Cu3VTe3Se (R3m, #160); r2SCAN meta-GGA; net spin moment 0.00 μB/atom
tetragonal Rb2TeBr6; r2SCAN+rVV10; net spin moment 0.00 μB/atom
KNa5H4F2 (P-3m1); r2SCAN+rVV10; net spin moment 0.00 μB/atom
PbGe5Te6 (Cm, #8); r2SCAN+rVV10; net spin moment 0.00 μB/atom
ordered Hf0.25Zr0.75 (Pm-3m, #221); r2SCAN meta-GGA; net spin moment 0.00 μB/atom
SrCu2O4 (Cmmm, #65); r2SCAN meta-GGA; net spin moment 0.00 μB/atom
B2 ZnTe; r2SCAN+rVV10; net spin moment 0.00 μB/atom
Tl2Sn3Se3Cl2 (Imm2); rev-vdW-DF2; net spin moment 0.00 μB/atom
FeP4 (P21/c, #14); DFT (PBE); net spin moment 0.00 μB/atom
Cu3PSe4 (Pmn21, #31); r2SCAN meta-GGA; net spin moment 0.00 μB/atom
Tl2BiInS4 (P2/m, #10); r2SCAN meta-GGA; net spin moment 0.00 μB/atom
YPd2Ga (Pnma, #62); r2SCAN meta-GGA; net spin moment 0.00 μB/atom
HgPdCl6 (R-3c, #167); r2SCAN+rVV10; net spin moment 0.00 μB/atom
NaLiV2O6 (C2/c, #15); r2SCAN+rVV10; net spin moment 0.00 μB/atom
Rb2TlBiO3 (R3m, #160); r2SCAN meta-GGA; net spin moment 0.00 μB/atom
IrGaGe (F-43m, #216); DFT (PBEsol); net spin moment 0.00 μB/atom